Calculated properties

Calculations on Y3AsS3 in Pm-3m, No. 221 with r2SCAN yield a modulus of rigidity (G) of 52 GPa and an E-modulus of 128 GPa. With r2SCAN+rVV10, we obtain for gallium(III) sulfide (Ga2S3) in P-3m1, No. 164 a modulus of rigidity (G) of 20 GPa and an E-modulus of 51 GPa. With r2SCAN+rVV10, we obtain for ordered GeTe0.5Se1.5 in C2, No. 5 a modulus of rigidity (G) of 13 GPa and an E-modulus of 32 GPa. Calculations on neodymium aluminate perovskite in R-3c, No. 167 with r2SCAN yield a modulus of rigidity (G) of 128 GPa and an E-modulus of 317 GPa. Calculations on FeSi15H14 in P1, No. 1 with r2SCAN yield a modulus of rigidity (G) of 19 GPa and an E-modulus of 46 GPa. Calculations on LaC6 in P6_3/mmc, No. 194 with PBEsol yield a modulus of rigidity (G) of 119 GPa and an E-modulus of 297 GPa. With r2SCAN+rVV10, we obtain for Y4Bi3S in R-3m a modulus of rigidity (G) of 41 GPa and an E-modulus of 102 GPa. Calculations on Ta8WN9 in R3m, No. 160 with r2SCAN yield a modulus of rigidity (G) of 259 GPa and an E-modulus of 630 GPa.